{"formula": "anatase (titanium(IV) oxide)", "case": "point defect Co_Ti, overall spin moment 3 μB when the defect charge is +2, 2 μB when it is +1, metastable arrangement when it is +2", "xc": "HISS", "remark": "the same atoms are lower as another defect; the host also self-traps holes; such values missed their lab check", "vertical photoionization energy (hole release from charge +2) [eV]": 2.34}
{"formula": "hafnium zirconate (HfZrO4)", "sg": "Pc", "case": "point defect S_O, O position, neighbour shell 2 Hf + 1 Zr averaging 2.11 Å, spin moment 1 μB at q = +3, 0 μB at q = +2, metastable at q = +2", "xc": "HSE06", "remark": "one charge is never the lowest (negative U); the host also self-traps holes; such energies were too low in their lab check", "vertical photoionization energy (hole release from charge +3) [eV]": 2.53}
{"formula": "monoclinic gallium sesquioxide", "case": "point defect P_O, O site type: 3 × Ga at mean 1.91 Å, spin polarization 0 μB at q = +3 and 1 μB at q = +2, metastable minimum used for q = +3", "xc": "HISS", "remark": "it has rearranged away from the named sites; one charge is never the lowest (negative U); such values missed their lab check", "vertical photoionization energy (electron release from charge +2) [eV]": 4.61}
{"formula": "4H-carborundum", "case": "Ge_Si-v_Si complex, kk configuration on Si sites, total magnetic moment 2 μ_B for q = -2 and 1 μ_B for q = -3", "xc": "r2SCAN", "remark": "the spin is unsure; the pair isn't bound at some charges; such energies were too low in their lab check", "vertical photoionization energy (electron release from charge -3) [eV]": 0.52, "vertical emission energy if radiative (hole capture at charge -3) [eV]": 2.09}
{"formula": "boron nitride (BN)", "sg": "F-43m", "case": "point defect Si_B, N↑ − N↓ equivalent to 0 μB at q = +1 and 1 μB at q = 0", "xc": "DD-r²SCAN", "remark": "one charge is never the lowest (negative U); such values missed their lab check", "vertical photoionization energy (electron release from charge 0) [eV]": 1.26, "vertical emission energy if radiative (hole capture at charge 0) [eV]": 5.42}
{"formula": "wurtzite zinc monoxide", "case": "Ag_Zn-v_O complex, N↑ − N↓ equivalent to 1 μB at q = 0 and 0 μB at q = -1", "xc": "r2SCAN", "remark": "one charge is never the lowest (negative U); such energies were too low in their lab check", "vertical photoionization energy (electron release from charge -1) [eV]": 1.06, "vertical emission energy if radiative (hole capture at charge -1) [eV]": 0.20}
{"formula": "monoclinic HfO2", "sg": "P21/c", "case": "Si on Hf's site next to a vacancy of O, on the O site with 3 Hf neighbours at a mean 2.08 Å, net spin 1 μB at charge -1 and 0 μB at charge -2", "xc": "HISS", "remark": "such values missed their lab check", "vertical photoionization energy (electron release from charge -2) [eV]": 1.46}
{"formula": "β-Si3N4", "sg": "P63/m", "case": "vacancy of N next to interstitial H, on the N site with 3 Si neighbours at a mean 1.74 Å, net spin 0 μB at charge -2 and 1 μB at charge -3", "xc": "DD-r²SCAN", "remark": "such values missed their lab check", "vertical photoionization energy (electron release from charge -3) [eV]": 1.90, "vertical emission energy if radiative (hole capture at charge -3) [eV]": 5.05}
{"formula": "sinoite (disilicon dinitride oxide)", "case": "point defect Ti_Si, N↑ − N↓ equivalent to 1 μB at q = -1 and 2 μB at q = -2", "xc": "r2SCAN", "remark": "one charge is never the lowest (negative U); the spin is unsure; one charge would lose its carrier to a band; such energies were too low in their lab check", "vertical photoionization energy (electron release from charge -2) [eV]": 0.63, "vertical emission energy if radiative (hole capture at charge -2) [eV]": 5.00}
{"formula": "bixbyite diindium trioxide", "case": "H_i-O_i complex, overall spin moment 1 μB when the defect charge is +2, 0 μB when it is +1, metastable arrangement when it is +1", "xc": "HSE06", "remark": "the pair isn't bound at some charges; the host also self-traps holes; such energies were too low in their lab check", "vertical photoionization energy (hole release from charge +2) [eV]": 2.22}
{"formula": "zinc-blende GaP", "sg": "F-43m", "case": "As on Ga's site, net spin 0 μB at charge 0 and 1 μB at charge -1", "xc": "HISS", "remark": "such values missed their lab check", "vertical photoionization energy (electron release from charge -1) [eV]": 0.90, "vertical emission energy if radiative (hole capture at charge -1) [eV]": 1.65}
{"formula": "θ-aluminum(III) oxide", "case": "point defect F_O, O site type: 3 × Al at mean 1.79 Å, spin polarization 1 μB at q = 0 and 0 μB at q = -1, metastable minimum used for q = -1", "xc": "DD-r²SCAN", "remark": "one charge is never the lowest (negative U); such values missed their lab check", "vertical photoionization energy (electron release from charge -1) [eV]": 3.46, "vertical emission energy if radiative (hole capture at charge -1) [eV]": 5.20}
{"formula": "ZrSiO4", "sg": "I41/amd", "case": "vacancy of O, net spin 1 μB at charge -1 and 0 μB at charge -2, in a metastable form at charge -1", "xc": "HSE06", "remark": "the spin is unsure; a lower electronic state was found; such energies were too low in their lab check", "vertical photoionization energy (electron release from charge -2) [eV]": 1.52, "vertical emission energy if radiative (hole capture at charge -2) [eV]": 4.94}
{"formula": "wurtzite beryllium monoxide", "case": "point defect H_i, overall spin moment 0 μB when the defect charge is +1, 1 μB when it is 0, metastable arrangement when it is +1", "xc": "HSE06", "remark": "one charge is never the lowest (negative U); such energies were too low in their lab check", "vertical photoionization energy (electron release from charge 0) [eV]": 7.76, "vertical emission energy if radiative (hole capture at charge 0) [eV]": 1.81}
{"formula": "cubic yttrium sesquioxide", "sg": "Ia-3", "case": "point defect Zn_Y, 6-fold O-coordinated Y site, mean distance 2.28 Å, total magnetic moment 2 μB for q = +1 and 1 μB for q = 0", "xc": "HSE06", "remark": "the same atoms are lower as another defect; the host also self-traps holes; such energies were too low in their lab check", "vertical photoionization energy (hole release from charge +1) [eV]": 2.02}
{"formula": "wurtzite aluminium nitride", "sg": "P63mc", "case": "point defect C_Al, overall spin moment 0 μB when the defect charge is -1, 1 μB when it is -2, metastable arrangement when it is -1", "xc": "DD-r²SCAN", "remark": "it has rearranged away from the named sites; one charge is never the lowest (negative U); such values missed their lab check", "vertical photoionization energy (electron release from charge -2) [eV]": 2.88, "vertical emission energy if radiative (hole capture at charge -2) [eV]": 3.77}